## WMn₂B₄ [Immm], pair: Mn W
PET-OMATPES, in a cluster expansion on structures that the potential relaxed and DFT didn't results
remark: or higher
temperature of full disorder by a learned potential's cluster expansion: 4000 K